According to HSE06 on r2SCAN geometries, an O atom (bonded to 2 Ga and 2 Zn at 1.87 to 2.26 Å) in InGaZnO$_{4}$ in a low-density amorphous state at 5.53 g/cm³ (defect-free, melt-quenched sample 5) (remark: such values missed their lab check; a learned potential made the glass) has a ¹⁷O quadrupole coupling constant (C_Q) of -3.74 MHz.
At the HSE06 level, Se-site F (F$_{\mathrm{Se}}$) in GeAsSe in Pnna, orthorhombic (remark: a charge may not be stable; this method missed its lab check on levels) shows an emission FWHM at 300 K for hole capture in charge state 0 of 0.45 eV.
At the r²SCAN level, Cl$_{\mathrm{i}}$ migration in RhAl in Pm$\bar{3}$m, cubic (at the highest-energy saddle point for 3D diffusion, Cl coordinated by 4 Al and 2 Rh) shows a Bader charge on Cl of -1.09 e and a Bader atomic volume of chlorine of 14.8 Å^3.
At the optB88-vdW//rev-vdW-DF2 level, Al(Me-amd)Cl2 adsorbed on Al-terminated RuAl(100) (Me-amd: N,N'-dimethylacetamidinate) (remark: the same calculation in rev-vdW-DF2 missed its lab check) shows a chemisorption or physisorption energy (negative if bound) of -2.45 eV and a ΔE$_{f}$ (vs. Al(s), CH$_{4}$(g), NH$_{3}$(g), HCl(g), H$_{2}$(g)) of -1.86 eV.
According to B3LYP-D4/C-PCM, the first transition state in the aqueous cleavage of the Si-H bond of Si(AsH2)(SiH3)(OH)-H (a cluster model of silicon with arsenic) by F⁻ (3 further explicit waters, etchant at 1 mol/L, associative path; at this point: Si-F forms) has a Si-H bond distance (bond to the leaving group) of 1.486 Å, a magnitude of the imaginary frequency ν‡ of 98 cm-1, an internuclear distance of the nascent Si–F bond of 2.215 Å and an angle θ between the incipient bond and the bond to the leaving group (LG) of 79 degrees.
According to CCSD(T)//ωB97X-D3(BJ), the gas-phase dissociation Nb(SH) → Nb + SH (remark: not checked against measurements) has a BDE at 0 K of 3.57 eV.
According to r²SCAN, F-43m 3C-SiC with 0.926% Ga occupancy of the C site (4.5×10²⁰ cm⁻³) (periodic neutral impurities, r2SCAN lattice of the undoped host, spin-orbit coupling neglected) (remark: not checked against measurements) has a valence-band shift ΔE$_{v}$ relative to the undoped crystal, aligned at the host cores of -0.072 eV, a spectral weight P$_{Km}$(k) of the valence band edge state of 85 %, a projection of the VBM state onto Ga of 0.8 %, an E$_{v}$(minority spin) − E$_{v}$(majority spin) of 0.009 eV, a change in CBM energy due to doping, with the host atom cores as reference of 0.011 eV and a band-unfolding weight of the CBM state of 99 %.
According to B2GP-PLYP-D3(BJ)//ωB97X-D3(BJ), the gas-phase ion-pair formation e⁻ + InMe(nBu) → InMe⁻ + nBu⁺ (rearranged) + e⁻ (remark: not checked against measurements) has a thermodynamic threshold (T = 0 K) of 7.81 eV.
At the LDA on r2SCAN+rVV10 geometries level, an M-phase (P21/c) ZrO$_{2}$ (001) film with 6 layers of metal ions and vacuum on both sides (H$_{2}$O coverage of 3 per 27 Å² on each side) (remark: the same calculation in r2SCAN+rVV10 missed its lab check) shows a surface energy σ (mean of both faces, relative to the crystal and free H2O at 0 K) of -1.06 J/m^2 and an adsorption energy per H$_{2}$O relative to the bare film (negative if favorable) of -1.621 eV.
According to r2SCAN+rVV10, hexafluorobutadiene adsorbed on Si(100)-(2×1), with one NH2 and one H on each dimer, and every NH2 on the same side of the row (molecular adsorption, coverage 0.85 nm⁻²) (remark: at best metastable, as a reacted form is lower in r2SCAN+rVV10) has an adsorbate charge state from Bader charge analysis (net charge, electron gain negative) of -0.04 e and a vacuum level shift upon adsorption of -0.11 eV.
According to transition-state theory on optB88-vdW//r2SCAN+rVV10, the reaction Mo(CO)6 → Mo(CO)5* + CO at a full inhibitor layer of acetylacetone (enol) (bound by Hacac + OH* → C5H7O2* + H2O; 3.6 per nm²) on amorphous Al2O3 with 7.2 OH per nm² (1.11 nm² cell, gas at 10 Pa) (remark: not checked against measurements; a surface atom is drawn up, over an unknown barrier; an unconfirmed saddle; one patch of a glass that a learned potential made; the slab has a lower form; with estimated vibrations) has a log10 of the net rate per site in s⁻¹ at 150 °C, for this reaction in the absence of competing ones of -14.5, a log10 of the net rate per site in s⁻¹ at 250 °C, for this reaction in the absence of competing ones of -11.7 and a log10 of the net rate per site in s⁻¹ at 350 °C, for this reaction in the absence of competing ones of -9.7.
At the PBEsol level, B-doped wurtzite AlN with B on 8.33% of cation sites ((0001) film, equibiaxial strain -1%, one SQS realization (Al$_{44}$B$_{4}$N$_{48}$), single polarization domain) (remark: the same calculation in r2SCAN+rVV10 missed its lab check) shows a clamped-film piezoelectric coefficient d$_{33}$,f along the film normal of 3.27 pm/V.
According to r2SCAN+rVV10, layered h-AlN (constrained flat) with 25% In on the cation sublattice and the dopants successively filling adjacent c-planes (no external stress, supercell composition Al$_{36}$In$_{12}$N$_{48}$) has a mean atomic charge of In from Bader analysis of 1.69 e, a mean atomic charge of Al from Bader analysis of 2.50 e and a mean atomic charge of N from Bader analysis of -2.30 e.
At the transition-state theory on HSE06-D3(BJ)//r2SCAN+rVV10 level, the reaction O-HfBr3* + H → O-HfBr2* + HBr (ligand's removal by a hydrogen atom; following O-H* + HfBr4 → O-HfBr3* + HBr; the grafted Hf is bonded to one O and one OH of the surface) on silanol-terminated SiO$_{2}$(101) in the α-cristobalite structure, α$_{OH}$ = 4.9 OH/nm² (single silanols only) (1.63 nm² surface cell) (remark: not checked against measurements; a lower path may exist; the products lie above the transition state) shows a log10 of the gas-surface reaction rate in s⁻¹ per free site at a reactant gas pressure of 1 Torr and 100 °C of -3.9, a log10 of the gas-surface reaction rate in s⁻¹ per free site at a reactant gas pressure of 1 Torr and 200 °C of -2.1, a log10 of the gas-surface reaction rate in s⁻¹ per free site at a reactant gas pressure of 1 Torr and 300 °C of -0.8 and a log10 of the gas-surface reaction rate in s⁻¹ per free site at a reactant gas pressure of 1 Torr and 400 °C of 0.0.
According to HSE06 ΔSCF on r2SCAN+rVV10 geometries, a surface Hf atom (bonded to 7 O and H; 2.0 Å below the adsorbate-free surface's top heavy atom) beside intact adsorbed trisilylamine on hydroxylated monoclinic HfO2(-111), with 2.3 terminal OH and 2.3 bridging OH per nm² (coverage 0.76 per nm²) (remark: its lab check passed, but had no case like this; less sure for a transition metal in a compound) has a ΔE$_{B}$(Hf 4f7/2) relative to the substrate line of 0.20 eV.
According to LDA on rescaled PBEsol geometries, B-steps, running along a close-packed direction with triangular microfacets, on the (111) surface of Rh in Fm$\bar{3}$m, cubic (non-reconstructed, one atomic layer in height) (remark: the same calculation in r2SCAN+rVV10 missed its lab check) has a step formation energy β per unit length extrapolated to infinite terrace width from 5.4–14.6 Å wide terraces of 206.6 meV/Å.
According to ωB97M-V/SMD//B3LYP-D4, the cleavage of the Ge-H bond in GeH(GeH$_{3}$)$_{2}$-H (Ge cluster model) by aqueous H$_{2}$F$_{3}$⁻ (direct mechanism with no adduct intermediate, 3 additional explicit waters, etchant concentration 1 mol/L) (remark: this method missed its lab check) has an electronic energy of the pre-reaction complex with respect to the separated reactants of -25.4 kJ/mol, an electronic energy of the transition state relative to the separated reactants (Ge-F forms, Ge-H breaks and H transfer) of 79.1 kJ/mol and an electronic energy change from the isolated reactants to the product complex of -13.9 kJ/mol.
At the LDA level, Gd-doped wurtzite GaN with Gd on 8.33% of cation sites ((0001) film, +1% biaxial strain, one Ga$_{44}$Gd$_{4}$N$_{48}$ SQS) (remark: not checked against measurements) shows a unit-cell edge length a of 3.241 Å and a unit-cell edge c of 5.147 Å.
At the DD-PBE0 on HSE06 geometries level, a vacancy of O next to interstitial H in hexagonal La2O3 in P-3m1 (charge -2, spin 3/2, on the O site with 4 La at a mean 2.39 Å, about C3v symmetry, nucleus: O with 4 La at 2.31 to 2.46 Å, 2.41 Å from the atom with the most spin, mean of 3 alike) (remark: the ground state is unsure; the sign means little, as η is near 1) shows a C$_{Q}$(¹⁷O) of 1.17 MHz.
At the harmonic transition-state theory on RPBE//rev-vdW-DF2 level, hydrogen transfer from adsorbed SiH$_{3}$N(C(CH$_{3}$)(NCH$_{3}$))(CH$_{3}$) to the Si-terminated (111) face of NiSi$_{2}$ (forming SiH$_{2}$N(C(CH$_{3}$)(NCH$_{3}$))(CH$_{3}$)* + H*) (remark: it probably has a faster way to split; the reactant is unbound in this method, so this means little) shows a lg(k$_{fwd}$/s⁻¹) at 200 °C of 11.5, a lg(k$_{fwd}$/s⁻¹) at 300 °C of 11.7 and a lg(k$_{fwd}$/s⁻¹) at 400 °C of 11.9.
According to DD-PBE0 on r2SCAN geometries, Al_i in amorphous Sc$_{2}$O$_{3}$ (charge state +3, averaged over cells) (remark: not checked against measurements; a learned potential made the glass; a lower path may be missing) has a ΔE‡ for 10 Å migration from the lowest-energy site of 3.87 eV.
According to HSE06 on r2SCAN geometries, an O atom (bonded to 4 Ga; 3.07 Å from the defect) at interstitial H (charge +1; as a hydroxyl; nearest metals Ga at 2.5 Å, Ga at 2.6 Å, Ga at 2.9 Å, Ga at 3.0 Å and Ga at 3.3 Å) in Ga$_{2}$O$_{3}$ in the amorphous state (remark: such values missed their lab check; a learned potential made the glass) has a ¹⁷O quadrupole coupling constant (C_Q) of 3.78 MHz.
At the r²SCAN level, an O atom (bonded to 1 Ga and 2 Zn at 1.88 to 2.03 Å) in a-InGaZnO (In:Ga:Zn = 2:2:1) (defect-free, melt-quenched sample 1) (remark: such values missed their lab check; a learned potential made the glass) shows a ¹⁷O quadrupole coupling constant (C_Q) of -3.24 MHz and a η$_{Q}$ of 0.61.
According to r²SCAN, Ag on Ga's site in wurtzite GaN in P63mc (net spin 3 μB at charge +1 and 2 μB at charge 0) (remark: from an extrapolated curve; such barriers missed their lab check, and real ones can be far lower) has a ΔE$_{b}$ for electron capture, q = +1 (classical, from potential energy curves along the configuration coordinate) of 2.23 eV.